Calculated properties

orthorhombic ZnCd4SSe4 [Imm2], strained +1.5% in shear between [100] and [010]; r2SCAN; strain-induced change in total energy: 0.196 meV atom⁻¹; shear stress: 0.156 GPa
triclinic ordered SrSe1.5S1.5 [P1]; r2SCAN (remark: doubtful); average ε_∞: 5.905; static refractive index n(0) averaged over directions: 2.430
rhombohedral Ir4Sb4TeSe3 [R3]; r2SCAN (remark: doubtful); electron band mass: 0.45 m_0
ZnGa2SnN4 [I-4]; LDA; computed direct band gap: 1.084 eV
hexagonal Cu7Al [P-6m2]; PET-MAD-S 1.6 (machine-learned potential); enthalpy of formation: -0.08 eV atom⁻¹
tetragonal Ba2AlO3Cl [P4/nmm]; r2SCAN+D3(BJ); min. optical phonon freq. at Γ (imag. as negative): 43.02 cm⁻¹; average ε_∞: 3.634; static refractive index n(0) averaged over directions: 1.906; linear birefringence (e-ray index minus o-ray index): -0.009
cubic NbPtGa [F-43m]; QSGW; computed bandgap energy: 0.91 eV
tetragonal AuGaI4 [I-4]; WC; computed bandgap energy: 1.81 eV